DFT results

α-AlF3 [R-3c] by PBE → m_e* 0.54 m0